Calculated properties

Cu_i[0] in AgCu7O4 (#10) (24-atom cell, from the pure elements) was studied in LDA (remark: doubtful: it includes the strain energy of another functional's geometry), where its formation energy equals 1.4 eV.

Within PBE, a neutral In interstitial in GaIn5N6 (P3m1) (36-atom cell, from the pure elements) is found to have a formation energy of 4.1 eV.